Computed values

## amorphous SiO2 film surface with an areal OH density of 4.1/nm², inhibitor layer of p-toluidine (bound by toluidine + OH* → C7H8N* + H2O), A = 1.45 nm² per cell
r²SCAN+rVV10 results
remark: this method missed its lab check on layers' densities and losses; one patch of a glass that a learned potential made; the full layer is unfavourable at 200 °C and 100 Pa; the slab has a lower form; this layer may not form
reaction energy per added molecule from 2.8 to 3.4 per nm²: 0.14 eV
reaction energy per added molecule from 3.4 to 4.1 per nm²: 1.07 eV

## amorphous HfO2 film surface with an areal OH density of 6.7/nm², inhibitor layer of acetic acid (bound by AcOH + OH* → C2H3O2* + H2O), A = 1.19 nm² per cell
HSE06-D3(BJ)//r²SCAN+rVV10 results
remark: r2SCAN+rVV10 missed its lab check on layers' densities and losses; one patch of a glass that a learned potential made
reaction energy per added molecule from 0 to 0.8 per nm²: -0.54 eV
reaction energy per added molecule from 0.8 to 1.7 per nm²: -0.57 eV
reaction energy per added molecule from 1.7 to 2.5 per nm²: -0.59 eV
reaction energy per added molecule from 2.5 to 3.3 per nm²: -0.52 eV
reaction energy per added molecule from 3.3 to 4.2 per nm²: -0.67 eV
reaction energy per added molecule from 4.2 to 5 per nm²: -0.02 eV

## pristine (0001) facet of Co, ordered monolayer of the thiol C8H18S (R-SH → RS* + ½ H2, R = octyl)
rev-vdW-DF2 results
remark: not checked against measurements; a small difference, which magnifies errors
ΔE_rxn per additional molecule for a coverage change from 3.81 to 4.76 nm⁻² (exothermic if negative): -2.3 eV
ΔE_rxn per additional molecule for a coverage change from 4.76 to 5.44 nm⁻² (exothermic if negative): -2.5 eV

## bare Ru(0001), inhibitor layer of benzenethiol (bound by PhSH → C6H5* + S* + ½ H2), 1.57 nm² cell
RPBE//r²SCAN+rVV10 results
remark: r2SCAN+rVV10 missed its lab check on layers' densities and losses; the first product reacted further; this form may be reached only by further steps
reaction energy per added molecule from 0 to 0.6 per nm²: -2.65 eV
reaction energy per added molecule from 0.6 to 1.3 per nm²: -2.14 eV
reaction energy per added molecule from 1.3 to 1.9 per nm²: -1.60 eV
reaction energy per added molecule from 1.9 to 2.5 per nm²: -0.76 eV

## amorphous Al2O3 film surface with an areal OH density of 7.2/nm², inhibitor layer of trimethoxy(phenyl)silane (bound by SiPh(OMe)3 + H* → SiC8H11O2* + CH4O), A = 1.11 nm² per cell
optB88-vdW//r²SCAN+rVV10 results
remark: r2SCAN+rVV10 missed its lab check on layers' densities and losses; one patch of a glass that a learned potential made; sensitive to the site; the slab has a lower form
reaction energy per added molecule from 0 to 0.9 per nm²: -1.32 eV
reaction energy per added molecule from 0.9 to 1.8 per nm²: -1.18 eV

## pristine TiN(100), ordered monolayer of the phosphonic acid C11H25O3P (R-PO(OH)2 → RPO3H* + ½ H2, R = undecyl)
r²SCAN+rVV10 on rev-vdW-DF2 geometries results
remark: not checked against measurements; a small difference, which magnifies errors
ΔE_rxn per additional molecule for a coverage change from 3.20 to 3.74 nm⁻² (exothermic if negative): -4.5 eV
ΔE_rxn per additional molecule for a coverage change from 3.74 to 4.48 nm⁻² (exothermic if negative): -4.6 eV

## bare Cu(100), ordered monolayer of the sulfonic acid C18H38O3S (R-SO3H → RSO3* + ½ H2, R = octadecyl)
rev-vdW-DF2 results
remark: not checked against measurements; a small difference, which magnifies errors
ΔE_rxn per additional molecule for a coverage change from 3.94 to 4.51 nm⁻² (exothermic if negative): -3.4 eV
ΔE_rxn per additional molecule for a coverage change from 4.51 to 5.26 nm⁻² (exothermic if negative): -2.1 eV

## pristine Cu2O(111), ordered monolayer of the carboxylic acid C12H22O2 (R-COOH → RCOO* + H*, R = undec-10-enyl, H* on a surface anion)
BEEF-vdW on rev-vdW-DF2 geometries results
remark: not checked against measurements; a non-stoichiometric surface may be more stable; a small difference, which magnifies errors; at one density or more, not every molecule is bonded to the surface; at one density or more, protons moved, so the layer isn't quite the equation's product; at one density or more, includes a rearrangement of the surface
ΔE_rxn per additional molecule for a coverage change from 3.23 to 4.84 nm⁻² (exothermic if negative): -0.8 eV

## clean (110) surface of tungsten, inhibitor layer of benzoic acid (bound by PhCOOH → C7H5O2* + ½ H2), A = 1.48 nm² per cell
rev-vdW-DF2//r²SCAN+rVV10 results
remark: r2SCAN+rVV10 missed its lab check on layers' densities and losses
reaction energy per added molecule from 0 to 0.7 per nm²: -3.90 eV
reaction energy per added molecule from 0.7 to 1.3 per nm²: -4.22 eV
reaction energy per added molecule from 1.3 to 2 per nm²: -4.27 eV
reaction energy per added molecule from 2 to 2.7 per nm²: -1.02 eV

## pristine (111) facet of Au, ordered monolayer of the carboxylic acid C9H18O2 (R-COOH → RCOO* + ½ H2, R = octyl)
optB88-vdW on rev-vdW-DF2 geometries results
remark: not checked against measurements; without the herringbone reconstruction; a small difference, which magnifies errors
ΔE_rxn per additional molecule for a coverage change from 3.92 to 4.58 nm⁻² (exothermic if negative): -0.9 eV
ΔE_rxn per additional molecule for a coverage change from 4.58 to 5.49 nm⁻² (exothermic if negative): -1.1 eV

## amorphous TiO2 film surface with an areal OH density of 4.1/nm², inhibitor layer of butylphosphonic acid (bound by BuPO3H2 + OH* → PC4H10O3* + H2O), A = 1.46 nm² per cell
ωB97M-V//r²SCAN+rVV10 results
remark: r2SCAN+rVV10 missed its lab check on layers' densities and losses; one patch of a glass that a learned potential made
reaction energy per added molecule from 0 to 0.7 per nm²: -1.59 eV
reaction energy per added molecule from 0.7 to 1.4 per nm²: -1.25 eV
reaction energy per added molecule from 1.4 to 2 per nm²: -1.15 eV
reaction energy per added molecule from 2 to 2.7 per nm²: -1.65 eV
reaction energy per added molecule from 2.7 to 3.4 per nm²: -1.17 eV
reaction energy per added molecule from 3.4 to 4.1 per nm²: -0.13 eV

## pristine m-ZrO2(-111), ordered monolayer of the phosphonic acid C6H7O3P (R-PO(OH)2 → RPO3H* + H*, R = phenyl, H* on a surface anion)
BEEF-vdW on rev-vdW-DF2 geometries results
remark: not checked against measurements; a small difference, which magnifies errors; at one density or more, protons moved, so the layer isn't quite the equation's product
ΔE_rxn per additional molecule for a coverage change from 2.25 to 4.51 nm⁻² (exothermic if negative): -1.2 eV

## bare Mo(110), inhibitor layer of imidazole (bound by imidazole → C3H3N2* + ½ H2), 1.54 nm² cell
rev-vdW-DF2//r²SCAN+rVV10 results
remark: r2SCAN+rVV10 missed its lab check on layers' densities and losses
reaction energy per added molecule from 0 to 0.7 per nm²: -2.32 eV
reaction energy per added molecule from 0.7 to 1.3 per nm²: -2.20 eV
reaction energy per added molecule from 1.3 to 2 per nm²: -2.16 eV
reaction energy per added molecule from 2 to 2.6 per nm²: -2.07 eV
reaction energy per added molecule from 2.6 to 3.3 per nm²: -1.84 eV
reaction energy per added molecule from 3.3 to 3.9 per nm²: -1.83 eV

## clean RuO2(110) surface, inhibitor layer of aniline (bound by aniline → C6H6N* + H*), A = 1.18 nm² per cell
RPBE//r²SCAN+rVV10 results
remark: r2SCAN+rVV10 missed its lab check on layers' densities and losses; another form of the layer is likelier; its electronic state is in doubt
reaction energy per added molecule from 0 to 0.9 per nm²: -0.55 eV
reaction energy per added molecule from 0.9 to 1.7 per nm²: -0.59 eV
reaction energy per added molecule from 1.7 to 2.6 per nm²: 0.15 eV

## amorphous Si3N4 surface with 4.3 NH2 nm⁻² and 4.3 NH nm⁻², inhibitor layer of benzenethiol (bound by PhSH + NH2* → C6H5S* + NH3), A = 1.16 nm² per cell
optB88-vdW//r²SCAN+rVV10 results
remark: r2SCAN+rVV10 missed its lab check on layers' densities and losses; one patch of a glass that a learned potential made; the slab has a lower form; this layer may not form
reaction energy per added molecule from 0 to 0.9 per nm²: -0.53 eV
reaction energy per added molecule from 0.9 to 1.7 per nm²: -0.51 eV
reaction energy per added molecule from 1.7 to 2.6 per nm²: -0.44 eV
reaction energy per added molecule from 2.6 to 3.4 per nm²: -0.03 eV
reaction energy per added molecule from 3.4 to 4.3 per nm²: 0.76 eV